Calculations on amorphous silicon barium aluminum boron oxynitride (Ba/(Si+Ba+Al+B) = 0.25, Al/(Si+Ba+Al+B) = 0.12, B/(Si+Ba+Al+B) = 0.06, N/(N+O) = 0.57) with r2SCAN+rVV10 (remark: a learned potential made the glass) yield an ion-clamped dielectric constant of 3.35 and a static dielectric constant ε0 of 9.84.